[r²SCAN+D4] C18H4F4N4O4 in No. 2 (remark: doubtful): conduction-band effective mass = 4.08 m₀
[PBEsol] wurtzite GaP in P63mc: conduction-band effective mass = 0.18 m₀ [experiment: GaP (F-43m): electron mass 0.25 m_e (n-type, cyclotron mass, B along [100], pulsed-field cyclotron resonance)]
[r2SCAN] KNaPH in No. 156, +3% uniaxial strain along [11-20]: conduction-band effective mass = 0.31 m₀
[LDA] α-lithium nitride, -1.2% biaxial strain in the (0001) plane: conduction-band effective mass = 0.36 m₀
[PBEsol] Sc3AuO6 in No. 2: conduction-band effective mass = 1.69 m₀
[MGGAC] KAu2P in I-42d, +0.75% biaxial strain in the (001) plane: conduction-band effective mass = 0.21 m₀
[PBEsol] Y2O2Te (yttrium oxytelluride) in No. 139: conduction-band effective mass = 1.96 m₀
[r2SCAN] MnTcF6 in Fm-3m, spins ferromagnetic (remark: doubtful): conduction-band effective mass = 4.70 m₀
[LDA] α-oxygen (O), -3% biaxial strain in the (100) plane: conduction-band effective mass = 2.19 m₀
[PBEsol] Al6BAs7 in No. 160: conduction-band effective mass = 0.10 m₀
[HSE06] BeRuSi in No. 107: conduction-band effective mass = 0.63 m₀
[vdW-DF-cx] COTe in R3m, +2% uniaxial strain along [11-20], other dimensions held (remark: doubtful): conduction-band effective mass = 1.20 m₀
[TASK] Cd5ZnSTe5 in No. 25: conduction-band effective mass = 0.14 m₀
[LDA] TaOBr2I in No. 12 (remark: doubtful): conduction-band effective mass = 2.40 m₀
[mBJ] Al4PAsSb2 in No. 8: conduction-band effective mass = 0.40 m₀
[r2SCAN] K2ZrF6 in P-62m (remark: doubtful): conduction-band effective mass = 2.67 m₀